hexagonal diamond Si in P63/mmc, (0001) surface, 6.4 Å film, hydrogen-capped by GLLB-SC => calculated direct gap E<sub>g</sub>,dir 2.583 eV; vs experiment: bulk Si (phase not stated): smallest direct gap 3.4 eV (4.2 K, at Γ point)
rock salt CsBr in Fm-3m, cubic, (001) facet, film thickness 10.8 Å by DFT-PBEsol => electron affinity χ 1.39 eV